Task: estimate the PBEsol ΔSCF on r²SCAN geometries result for a Si substitutional on Hf complexed with Cu at an interstitial site (Si(Hf)–Cu(i)) in monoclinic hafnia (P21/c) (charge +1, atom: Cu with 5 O at 1.93 to 2.21 Å, 1 Si at 2.34 Å and 1 Hf at 2.80 Å, part of the defect) (remark: such values missed their lab check, which had only other elements).
Answer: Cu 2p binding energy minus that of copper substituting for hafnium in charge state -3 2.42 eV